Simulation summary

CCl2F3I (space group #64) (uniaxial strain ε = +1.2% along [001]) was studied in rVV10, where its harmonic average of the effective mass of holes over crystal directions equals 1.291 m_0, its strain energy per atom equals 0.149 meV/atom and its uniaxial stress σ (positive in tension) equals 0.204 GPa.

SiCN2 (space group Pmn21) was studied in rev-vdW-DF2, where its average volume per atom equals 9.0 A^3/atom.

Within PBEsol+SOC, Co2Np (space group #227) (remark: doubtful: a missing or small moment may come from starting with too little spin, or none) is found to have a density of states within about 0.2 eV of the Fermi energy of 2.385 states/eV per atom and a maximum local spin moment of 0.006 μB. Measurements on it find an ordered moment of 0.5 μB (cubic Laves phase (MgCu2 type), for Np, neutron diffraction or Mössbauer).

Within r2SCAN meta-GGA, ScTlS2 (space group R-3m) is found to have a harmonic average of the effective mass of holes over crystal directions of 0.337 m_0.